r2SCAN+rVV10 gives the band of the symmetric Si-H stretch of SiH2 bonded to two Ge (one mode per cell) at the reacting site after the step SiH2(g) → SiH2* (at the two atoms of one dimer (bare Ge and bare Ge)) on clean Si(001)-2×1 (2.4 nm² cell) (remark: not checked against measurements; this method's intensities are noisy on Si and Ge, and weak ones by twofold or more; the product may have lower forms) an infrared intensity (per cell, field normal to the surface) of 44 km/mol.
ωB97M-V//ωB97X-D3(BJ) gives the gas-phase dissociation AlMe(NMe3)⁺ → Al(NMe3) + CH3⁺ (remark: not checked against measurements) a dissociation energy at 0 K of 6.80 eV.
DFT-HSE06 gives a missing hafnium atom in ferroelectric orthorhombic hafnia (charge -3, spin 1/2, about C1 symmetry, nucleus: O with 4 Hf at 2.16 to 2.27 Å and 1 O at 2.20 Å, 2.2 Å from the atom with the most spin) (remark: this charge is never the stable one; the electron may be partly the host's own) an isotropic ¹⁷O hyperfine coupling a of -53.8 MHz, an axial ¹⁷O hyperfine coupling b (A∥ = a + 2b) of -29.7 MHz, a quadrupole coupling eQVzz/h of ¹⁷O of -2.37 MHz, a field-gradient asymmetry η of 0.65, a net spin on the atom (in its Voronoi cell) of 0.173 electrons and a net s spin on the atom (in its PAW sphere) of 0.008 electrons.
ωB97M-V//ωB97X-D3(BJ) predicts that the gas-phase dissociation AsH2(OiPr)⁺ → AsH2⁺ + OiPr (remark: not checked against measurements; the ion is at best metastable) has a dissociation energy at 0 K of 3.24 eV.